formula & system & functional & remark & result \\
\hline
Ru(0001), with a quarter layer of O in hcp hollows (2×2) & I atom (bonded to H, and to Ru of the surface) of intact adsorbed HI, coverage 0.99 per nm² & RPBE ΔSCF on r2SCAN+rVV10 geometries & not checked against measurements; at best metastable, as a reacted form is lower & I 3d5/2 binding energy shift relative to I bonded to H in gas-phase HI (work function of the adsorbate-free surface added) -1.80 eV \\
bare monoclinic ZrO2(-111) & I atom (in I3Ti; bonded to Ti, and to 2 Zr of the surface) of reacted TiI4 (split into I3Ti (on O and Zr) and I (on Zr)), coverage 0.75 per nm² & HSE06 ΔSCF on r2SCAN+rVV10 geometries & not checked against measurements; other products may be lower & core-level I 3d5/2 binding-energy shift (relative to I bonded to Ti in gaseous titanium tetraiodide) -1.58 eV \\
bare Rh(111) surface & I atom (bonded to 3 Rh of the surface) of reacted TiI4 (split into I3Ti (on Rh) and I (on Rh)), adsorbed at an areal density of 1.01/nm² & RPBE ΔSCF on r2SCAN+rVV10 geometries & not checked against measurements; other products may be lower & core-level I 3d5/2 binding-energy shift (relative to I bonded to Ti in gaseous titanium tetraiodide, after adding the adsorbate-free surface's work function) -1.35 eV \\
HfO₂(1̄11) (monoclinic, hydroxylated, 2.3 terminal OH nm⁻² + 2.3 bridging OH nm⁻²) & I atom (bonded to Si, and to Hf of the surface) of intact adsorbed SiI4, adsorbed at an areal density of 0.76/nm² & PBEsol ΔSCF on r2SCAN+rVV10 geometries & not checked against measurements; partly dissociated, with a bond stretched by over 18%; at best metastable, as a reacted form is lower & I 3d5/2 binding energy minus that of I bonded to Si in gaseous SiI₄ -1.69 eV \\
bare Mo(110) surface & I atom (bonded to Ti, and to 3 Mo of the surface; one of 2 alike) of intact adsorbed TiI4, adsorbed at an areal density of 0.89/nm² & PBEsol ΔSCF on r2SCAN+rVV10 geometries & not checked against measurements; partly dissociated, with a bond stretched by over 18%; at best metastable, as a reacted form is lower & core-level I 3d5/2 binding-energy shift (relative to I bonded to Ti in gaseous titanium tetraiodide, after adding the adsorbate-free surface's work function) -1.02 eV \\
bare Ge(100), with buckled dimers (p(2×2)) & I atom (bonded to Ge of the surface; one of 2 alike) of reacted SiI4 (split into I2Si (on Ge) and 2 × I (on Ge)), coverage 0.78 per nm² & r2SCAN ΔSCF on r2SCAN+rVV10 geometries & not checked against measurements; other products may be lower & I 3d5/2 binding energy minus that of I bonded to Si in gaseous SiI₄ -2.62 eV; initial-state contribution to the I 3d5/2 core-level shift relative to I bonded to Si in gas-phase SiI₄ -0.75 eV; final-state relaxation contribution to the I 3d5/2 chemical shift from iodine bonded to silicon in the free SiI₄ molecule -1.87 eV \\
bare Cu(111) surface & I atom (bonded to H, and to Cu of the surface) of intact adsorbed HI, adsorbed at an areal density of 1.14/nm² & RPBE ΔSCF on r2SCAN+rVV10 geometries & not checked against measurements; at best metastable, as a reacted form is lower & I 3d5/2 binding energy shift relative to I bonded to H in gas-phase HI (work function of the adsorbate-free surface added) -2.19 eV \\
clean h-La₂O₃(0001) surface & I atom (bonded to 3 La of the surface) of reacted SiH2I2 (split into H2ISi (on La and O) and I (on La)), adsorbed at an areal density of 0.83/nm² & PBEsol ΔSCF on r2SCAN+rVV10 geometries & not checked against measurements; other products may be lower; a little less sure, as it converged slowly & I 3d5/2 binding energy minus that of I bonded to Si in gaseous SiH₂I₂ -3.13 eV \\